Simulation summary

Formula  Space group  Method  Result
PtMo$_{4}$Ta$_{5}$  No. 123  DFT-r2SCAN  states at the Fermi level per eV per atom of its element (Ta 5d) 0.43; states at the Fermi level per eV per atom of its element (Mo 4d) 0.52; states at the Fermi level per eV per atom of its element (Pt 5d) 0.34
Al$_{5}$Rh$_{4}$Fe  No. 123  DFT-r2SCAN  energy of formation -0.97 eV per atom
KBH4  P42/nmc  GW (G0W0@r²SCAN)  computed least direct gap 9.76 eV; quasiparticle weight at valence top 0.82; quasiparticle weight at conduction bottom 0.87
Sn$_{3}$K$_{2}$Cl$_{8}$  No. 12  r²SCAN+rVV10  computed least direct gap with spin-orbit coupling 3.21 eV
PaCs$_{2}$I$_{5}$F  No. 107  DFT-HSE06  computed band gap 3.22 eV
SrYAl6  Pmm2  DFT-r2SCAN  mean Bader charge (Sr) 1.23 e; mean Bader charge (Y) 1.46 e; mean Bader charge (Al) -0.45 e
Ni$_{8}$As$_{2}$P  No. 12  DFT-r2SCAN  elastic constant (C44) 59.9 GPa; elastic constant (C55) 33.3 GPa; elastic constant (C66) 53.3 GPa; elastic constant (C15) -24.7 GPa; elastic constant (C25) 8.5 GPa; elastic constant (C35) 18.0 GPa
PtCaF$_{6}$  No. 148  DFT-r2SCAN  mean electron mass 5.80 electron masses